First-principles data

Calculations on Li2H2OTe (Pm) with PBE+D3(BJ) yield a calculated smallest direct gap of 0.693 eV.
With HSE06, we obtain for aluminum monosulfide (AlS) (P63mc) a calculated smallest direct gap of 3.219 eV.
Calculations on ordered InP0.25As0.75 (R3m) (uniaxially strained by +2.4% along [11-20]) with r2SCAN yield a calculated smallest direct gap of 0.150 eV.
With PBE, we obtain for Ba1 Ca1 O1 Se1 (P4/mmm) (at 4.5 GPa) a calculated smallest direct gap of 1.498 eV.
Calculations on ScGa3O6 (R3) with PBE yield a calculated smallest direct gap of 3.520 eV.
With HSE06, we obtain for Mg1 Pb1 S1 Se1 (Pmm2) a calculated smallest direct gap of 2.443 eV.
Calculations on cubic barium titanate (+3% equibiaxial strain in (001)) with GW (G0W0@PBE) yield a calculated smallest direct gap of 2.949 eV. In the lab, unstrained BaTiO3 (Pm-3m) shows a band gap of 3.41 eV (thermal gap from high-temperature equilibrium conductivity (above 600 C), conductivity minimum vs PO2).
With PBE0@PBE, we obtain for Ge1 O6 Sr2 Zr1 (Fm-3m) a calculated smallest direct gap of 6.793 eV.